Simulation summary

crystal & system & method & remark & binding energy relative to interstitial H 6.3 Å into amorphous In$_3$GaZn$_2$O$_8$, bound positive, Fermi level at the amorphous In$_3$GaZn$_2$O$_8$ valence band edge [eV] & E$_b$ (positive if bound) vs. interstitial H 6.3 Å into amorphous In$_3$GaZn$_2$O$_8$, E$_F$ at mid-gap of amorphous In$_3$GaZn$_2$O$_8$ [eV] & E$_b$ (positive if bound) vs. interstitial H 6.3 Å into amorphous In$_3$GaZn$_2$O$_8$, E$_F$ at the conduction band minimum of amorphous In$_3$GaZn$_2$O$_8$ [eV] \\
\hline
W replacing In, plus added H, near the interface of an amorphous HfO$_2$ layer on amorphous In$_3$GaZn$_2$O$_8$ & distance from interface 1 into the amorphous In$_3$GaZn$_2$O$_8$: 6.6 Å & HSE06 & one site in one model; not checked against measurements & -0.21 & -0.21 & -0.21 \\